Calculated properties

dissociative electron attachment to gas-phase ScCl$_{3}$(PH$_{3}$) yielding ScCl$_{2}$(PH$_{3}$)⁻ + Cl was studied in CCSD(T)//ωB97X-D3(BJ) (remark: not checked against measurements; a ground state's spin is unsure), where its E$_{th}$ (thermochemical, 0 K) equals 4.67 eV. Within PBE0-D3(BJ)//ωB97X-D3(BJ), dissociative electron attachment to gas-phase La(SH)$_{2}$ forming SH⁻ and La(SH) (remark: not checked against measurements) is found to have an E$_{th}$ (thermochemical, 0 K) of 1.60 eV. Within B2GP-PLYP-D3(BJ)//ωB97X-D3(BJ), the gas-phase ion-pair formation e⁻ + InMeF2 → InF2⁻ + CH3⁺ + e⁻ (remark: not checked against measurements) is found to have an E$_{th}$ (thermochemical, 0 K) of 9.24 eV. Within CCSD(T)//ωB97X-D3(BJ), the gas-phase dissociative electron attachment e⁻ + SeOF → SeF + O⁻ (remark: not checked against measurements) is found to have an E$_{th}$ (thermochemical, 0 K) of 2.94 eV. the VH + O⁻ channel of DEA to gaseous V(O)H was studied in B2GP-PLYP-D3(BJ)//ωB97X-D3(BJ) (remark: not checked against measurements), where its E$_{th}$ (thermochemical, 0 K) equals 5.17 eV. the gas-phase ion-pair formation e⁻ + Ga(CH2tBu)Cl2 → Ga(CH2tBu)Cl⁺ + Cl⁻ + e⁻ was studied in r2SCAN-D4//ωB97X-D3(BJ) (remark: not checked against measurements), where its E$_{th}$ (thermochemical, 0 K) equals 7.37 eV. the gas-phase ion-pair formation e⁻ + TaHF4 → TaHF3⁺ + F⁻ + e⁻ was studied in B2GP-PLYP-D3(BJ)//ωB97X-D3(BJ) (remark: not checked against measurements), where its E$_{th}$ (thermochemical, 0 K) equals 10.34 eV. the electron-impact fragmentation of SiCl$_{3}$(SH) gas into the positive ion SiCl$_{3}$⁺ and the negative ion SH⁻ was studied in r2SCAN-D4//ωB97X-D3(BJ) (remark: not checked against measurements), where its E$_{th}$ (thermochemical, 0 K) equals 9.39 eV. the gas-phase dissociative electron attachment e⁻ + dmamp → (CH3)2NCH2C(O)CH3 + CH3⁻ (parent molecule: 1-dimethylamino-2-methyl-2-propoxyl radical) was studied in CCSD(T)//ωB97X-D3(BJ) (remark: not checked against measurements), where its E$_{th}$ (thermochemical, 0 K) equals 0.05 eV. electron-impact ion-pair formation from gas-phase XeF$_{2}$ giving XeF⁺ and F⁻ was studied in ωB97M-V//ωB97X-D3(BJ) (remark: not checked against measurements), where its E$_{th}$ (thermochemical, 0 K) equals 9.39 eV. Within CCSD(T)//ωB97X-D3(BJ), the gas-phase ion-pair formation e⁻ + TiCp(OH) → TiCp⁺ + OH⁻ + e⁻ (remark: not checked against measurements) is found to have an E$_{th}$ (thermochemical, 0 K) of 9.42 eV. Within ωB97M-V//ωB97X-D3(BJ), the gas-phase ion-pair formation e⁻ + GaMe2(OSiH3) → GaMe(OSiH3)⁺ + CH3⁻ + e⁻ (remark: not checked against measurements) is found to have an E$_{th}$ (thermochemical, 0 K) of 9.76 eV. the gas-phase ion-pair formation e⁻ + Zr(NCO)(OMe)3 → Zr(NCO)(OMe)2⁺ + OCH3⁻ + e⁻ was studied in ωB97M-V//ωB97X-D3(BJ) (remark: not checked against measurements), where its E$_{th}$ (thermochemical, 0 K) equals 9.79 eV. Within CCSD(T)//ωB97X-D3(BJ), the process TaHCl$_{3}$(g) + e⁻ → TaHCl$_{2}$(g) + Cl⁺(g) + 2e⁻ (remark: not checked against measurements) is found to have an E$_{th}$ (thermochemical, 0 K) of 17.43 eV. the dissociative (e,2e) reaction of gas-phase PdBr yielding Pd⁺ and atomic Br was studied in B2GP-PLYP-D3(BJ)//ωB97X-D3(BJ) (remark: not checked against measurements; includes a large, rough spin-orbit shift), where its E$_{th}$ (thermochemical, 0 K) equals 10.65 eV. electron-impact ion-pair formation from gas-phase TeHI giving TeI⁺ and H⁻ was studied in CCSD(T)//ωB97X-D3(BJ) (remark: not checked against measurements), where its E$_{th}$ (thermochemical, 0 K) equals 10.18 eV. Within CCSD(T)//ωB97X-D3(BJ), gas-phase CO⁺ formation via e⁻ + Ru(CO)$_{3}$ → Ru(CO)$_{2}$ + CO⁺ + 2e⁻ (remark: not checked against measurements) is found to have an E$_{th}$ (thermochemical, 0 K) of 15.57 eV. the gas-phase dissociative ionization e⁻ + Ti(C5Me5)(OMe)3 → Ti(C5Me5)(OMe)2 + OCH3⁺ (rearranged) + 2 e⁻ was studied in r2SCAN-D4//ωB97X-D3(BJ) (remark: not checked against measurements), where its E$_{th}$ (thermochemical, 0 K) equals 11.17 eV. Within PBE0-D3(BJ)//ωB97X-D3(BJ), gas-phase CH$_{2}$⁺ formation via e⁻ + C$_{2}$H$_{5}$ → CH$_{3}$ + CH$_{2}$⁺ + 2e⁻ (parent molecule: ethyl radical) (remark: not checked against measurements) is found to have an E$_{th}$ (thermochemical, 0 K) of 14.73 eV. the gas-phase dissociative ionization e⁻ + WO(OMe) → WO + OCH3⁺ (rearranged) + 2 e⁻ was studied in PBE0-D3(BJ)//ωB97X-D3(BJ) (remark: not checked against measurements; a ground state's spin is unsure), where its E$_{th}$ (thermochemical, 0 K) equals 11.86 eV. the gas-phase dissociative electron attachment e⁻ + InHMe → InMe + H⁻ was studied in CCSD(T)//ωB97X-D3(BJ) (remark: not checked against measurements), where its E$_{th}$ (thermochemical, 0 K) equals 0.60 eV. Within CCSD(T)//ωB97X-D3(BJ), electron-impact ion-pair formation from gas-phase SiF$_{4}$(NH$_{3}$) giving SiF$_{3}$(NH$_{3}$)⁺ and F⁻ (remark: not checked against measurements) is found to have an E$_{th}$ (thermochemical, 0 K) of 9.01 eV. the gas-phase ion-pair formation e⁻ + Mo(dmae) → Mo⁻ + dmae⁺ (rearranged) + e⁻ (dmae: 2-dimethylaminoethoxo) was studied in ωB97M-V//ωB97X-D3(BJ) (remark: not checked against measurements), where its E$_{th}$ (thermochemical, 0 K) equals 7.52 eV. the gas-phase dissociative electron attachment e⁻ + TiCl3(OSiMe3) → TiCl3⁻ + OSiMe3 was studied in r2SCAN-D4//ωB97X-D3(BJ) (remark: not checked against measurements), where its E$_{th}$ (thermochemical, 0 K) equals 3.09 eV.